Q: What does PBEsol give for Li<sub>3</sub>BiO<sub>4</sub> (I-43m)?
A: The VRH shear modulus G is 46.60 GPa, the Young's modulus E in the Hill approximation is 118.3 GPa, the single-crystal elastic constant C11 is 123.9 GPa, the single-crystal elastic constant C12 is 66.35 GPa and the single-crystal elastic constant C44 is 64.37 GPa.

Task: estimate the MACE-MPA-0 (machine-learned potential) result for Ga7P4As3 (R3m).
Answer: VRH shear modulus G 39.83 GPa, Young's modulus E in the Hill approximation 101.5 GPa, single-crystal elastic constant C11 133.8 GPa, single-crystal elastic constant C12 49.25 GPa, single-crystal elastic constant C13 41.83 GPa and single-crystal elastic constant C33 142.3 GPa

Task: estimate the PET-OMat-S (machine-learned potential) result for Zr<sub>2</sub>Ru<sub>3</sub>PtSi<sub>2</sub>Ge (Amm2).
Answer: VRH shear modulus G 75.91 GPa, Young's modulus E in the Hill approximation 201.5 GPa, Poisson's ratio (Hill) 0.327, v<sub>L</sub> (polycrystal) 5.563 km/s, transverse elastic wave velocity in the polycrystal 2.819 km/s and Debye temperature (elastic) 376.2 K

Task: estimate the rVV10 result for C<sub>7</sub>H<sub>6</sub>As<sub>2</sub> (P2<sub>1</sub>).
Answer: VRH shear modulus G 4.53 GPa, Young's modulus E in the Hill approximation 12.05 GPa and Poisson's ratio (Hill) 0.331

Q: What does PET-OMat-S (machine-learned potential) give for AgIrPt<sub>4</sub>Al<sub>8</sub> (P2/m)?
A: The VRH shear modulus G is 69.57 GPa, the Young's modulus E in the Hill approximation is 180.4 GPa, the Poisson's ratio (Hill) is 0.297, the v<sub>L</sub> (polycrystal) is 4.976 km/s, the transverse elastic wave velocity in the polycrystal is 2.674 km/s and the Debye temperature (elastic) is 354.2 K.

Task: estimate the PET-OMat-S (machine-learned potential) result for MnGa<sub>2</sub>Al<sub>6</sub> (P-62c) (remark: doubtful: it relaxed to a cell whose proportions differ from the given one's by over 8%).
Answer: VRH shear modulus G 19.84 GPa, Young's modulus E in the Hill approximation 54.40 GPa, highest Gamma-point phonon wavenumber of the calculated cell 318.0 1/cm, configurational energy relative to the ordered P-62m structure containing 0% unlike pairs 81.94 meV per atom, Poisson's ratio (Hill) 0.371 and v<sub>L</sub> (polycrystal) 4.814 km/s

Task: estimate the EAM (force field) result for AgNi3Cu3Al (R3m).
Answer: VRH shear modulus G 25.10 GPa, Young's modulus E in the Hill approximation 70.69 GPa, single-crystal elastic constant C11 203.0 GPa, single-crystal elastic constant C12 105.3 GPa, single-crystal elastic constant C13 80.30 GPa and single-crystal elastic constant C33 219.6 GPa

Task: estimate the PET-OMat-S (machine-learned potential) result for MoCoGaC (P-6m2).
Answer: VRH shear modulus G 84.79 GPa, Young's modulus E in the Hill approximation 220.2 GPa, ΔE relative to P-3m1 3.24 meV per atom, Poisson's ratio (Hill) 0.298, v<sub>L</sub> (polycrystal) 6.013 km/s and transverse elastic wave velocity in the polycrystal 3.225 km/s

Q: What does SevenNet-0 (machine-learned potential) give for Co3GaAl2 (I4/mmm) (I4/mmm order with 67% unlike pairs)?
A: The VRH shear modulus G is 69.16 GPa, the Young's modulus E in the Hill approximation is 184.8 GPa, the highest Gamma-point phonon wavenumber of the calculated cell is 325.1 1/cm, the relative energy E<sub>rel</sub> (reference: P4/mmm ordering) is 5.631 meV per atom, the Poisson's ratio (Hill) is 0.336 and the v<sub>L</sub> (polycrystal) is 6.286 km/s.

Task: estimate the PET-MAD-S 1.6 (machine-learned potential) result for SrGaF<sub>5</sub> (Immm).
Answer: VRH shear modulus G 19.65 GPa, Young's modulus E in the Hill approximation 54.26 GPa, Poisson's ratio (Hill) 0.381, v<sub>L</sub> (polycrystal) 5.194 km/s, transverse elastic wave velocity in the polycrystal 2.278 km/s and Debye temperature (elastic) 305.1 K

Q: What does MACE-MPA-0 (machine-learned potential) give for ordered Ta<sub>0.5</sub>Nb<sub>0.5</sub>Au<sub>4</sub> (P4/m)?
A: The VRH shear modulus G is 35.74 GPa, the Young's modulus E in the Hill approximation is 100.0 GPa, the single-crystal elastic constant C11 is 208.1 GPa, the single-crystal elastic constant C12 is 143.3 GPa, the single-crystal elastic constant C13 is 147.6 GPa and the single-crystal elastic constant C33 is 196.0 GPa.

Q: What does MACE-MPA-0 (machine-learned potential) give for Co4Cu (R-3m)?
A: The VRH shear modulus G is 88.77 GPa, the Young's modulus E in the Hill approximation is 230.0 GPa, the single-crystal elastic constant C11 is 337.2 GPa, the single-crystal elastic constant C12 is 131.2 GPa, the single-crystal elastic constant C13 is 96.75 GPa and the single-crystal elastic constant C33 is 360.8 GPa.

Task: estimate the PET-OMat-S (machine-learned potential) result for CoAg<sub>4</sub>Ni<sub>3</sub> (Pm).
Answer: VRH shear modulus G 35.23 GPa, Young's modulus E in the Hill approximation 96.18 GPa, highest Gamma-point phonon wavenumber of the calculated cell 251.7 1/cm, Poisson's ratio (Hill) 0.365, v<sub>L</sub> (polycrystal) 4.147 km/s and transverse elastic wave velocity in the polycrystal 1.912 km/s

Q: What does PET-OMat-S (machine-learned potential) give for Ru<sub>8</sub>Cu (I4/mmm)?
A: The VRH shear modulus G is 147.8 GPa, the Young's modulus E in the Hill approximation is 373.7 GPa, the single-crystal elastic constant C11 is 466.4 GPa, the single-crystal elastic constant C12 is 126.2 GPa, the single-crystal elastic constant C13 is 195.8 GPa and the single-crystal elastic constant C33 is 403.2 GPa.

Task: estimate the PET-OMat-S (machine-learned potential) result for Ti<sub>4</sub>CrMoCo<sub>2</sub> (P4/mmm).
Answer: VRH shear modulus G 58.47 GPa, Young's modulus E in the Hill approximation 155.8 GPa, single-crystal elastic constant C11 238.1 GPa, single-crystal elastic constant C12 130.0 GPa, single-crystal elastic constant C13 96.51 GPa and single-crystal elastic constant C33 270.9 GPa

Task: estimate the SevenNet-l3i5 (machine-learned potential) result for RhNiCu<sub>2</sub>Al<sub>4</sub> (Imm2) (remark: doubtful: it relaxed to a cell whose proportions differ from the given one's by over 8%).
Answer: VRH shear modulus G 32.31 GPa, Young's modulus E in the Hill approximation 89.87 GPa, highest Gamma-point phonon wavenumber of the calculated cell 371.6 1/cm, relative energy E<sub>rel</sub> (reference: Amm2 ordering) 3.721 meV per atom, Poisson's ratio (Hill) 0.391 and v<sub>L</sub> (polycrystal) 5.355 km/s

Task: estimate the PET-OMat-S (machine-learned potential) result for Ti<sub>2</sub>HfMoC<sub>4</sub> (C2/m).
Answer: VRH shear modulus G 180.7 GPa, Young's modulus E in the Hill approximation 441.8 GPa, Poisson's ratio (Hill) 0.222, v<sub>L</sub> (polycrystal) 7.915 km/s, transverse elastic wave velocity in the polycrystal 4.730 km/s and Debye temperature (elastic) 706.2 K

Task: estimate the PBEsol result for BiOF (R-3m).
Answer: VRH shear modulus G 36.57 GPa, Young's modulus E in the Hill approximation 95.46 GPa, single-crystal elastic constant C11 152.9 GPa, single-crystal elastic constant C12 67.74 GPa and single-crystal elastic constant C13 54.05 GPa

Task: estimate the SevenNet-l3i5 (machine-learned potential) result for CuPdSn6 (R-3) (on the lattice of CuAuSn6).
Answer: VRH shear modulus G 6.39 GPa, Young's modulus E in the Hill approximation 18.32 GPa, single-crystal elastic constant C11 60.10 GPa, single-crystal elastic constant C12 47.93 GPa, single-crystal elastic constant C13 41.34 GPa and single-crystal elastic constant C33 46.97 GPa

Q: What does PBEsol give for LiGeNO (Pmmn)?
A: The VRH shear modulus G is 112.4 GPa, the Young's modulus E in the Hill approximation is 266.6 GPa, the Poisson's ratio (Hill) is 0.186, the v<sub>L</sub> (polycrystal) is 7.474 km/s and the transverse elastic wave velocity in the polycrystal is 4.642 km/s.

Q: What does MACE-MPA-0 (machine-learned potential) give for rhombohedral AuBa2N (R-3m)?
A: The VRH shear modulus G is 15.44 GPa, the Young's modulus E in the Hill approximation is 40.58 GPa, the single-crystal elastic constant C11 is 56.50 GPa, the single-crystal elastic constant C12 is 26.78 GPa, the single-crystal elastic constant C13 is 25.31 GPa and the single-crystal elastic constant C33 is 59.05 GPa.

Task: estimate the PBEsol result for In<sub>4</sub>AlP<sub>3</sub>As<sub>2</sub> (I-4m2) (with the lattice vectors of In<sub>4</sub>AlP<sub>3</sub>Sb<sub>2</sub>).
Answer: VRH shear modulus G 30.33 GPa, Young's modulus E in the Hill approximation 72.93 GPa, single-crystal elastic constant C11 86.15 GPa, single-crystal elastic constant C12 10.28 GPa, single-crystal elastic constant C13 26.58 GPa and single-crystal elastic constant C33 68.49 GPa

Task: estimate the MACE-MPA-0 (machine-learned potential) result for KH2PO3Se (Cm).
Answer: VRH shear modulus G 8.87 GPa, Young's modulus E in the Hill approximation 23.26 GPa, Poisson's ratio (Hill) 0.310, v<sub>L</sub> (polycrystal) 3.546 km/s, transverse elastic wave velocity in the polycrystal 1.860 km/s and Debye temperature (elastic) 245.2 K

Task: estimate the optB86b-vdW result for LiLuPtGe (F-43m) (on the lattice of LiLuNiGe).
Answer: VRH shear modulus G 67.64 GPa, Young's modulus E in the Hill approximation 180.4 GPa, single-crystal elastic constant C11 229.7 GPa, single-crystal elastic constant C12 155.5 GPa and single-crystal elastic constant C44 101.1 GPa